First-principles data

- O vacancy near the amorphous La2O3/amorphous SiO2 interface, 3.3 Å into the amorphous SiO2 from interface 1, at a site bonded to 2 Si: DFT-HSE06 (remark: one site in one model; a metastable level; this method missed its lab check; includes rebonding) ε_vert(-1→0) − E_VBM(a-La2O3) 0.83 eV, lattice relaxation energy following the vertical -1 → 0 transition 3.42 eV, mass-weighted distortion ΔQ (0/-1) 13.5 amu^½ Å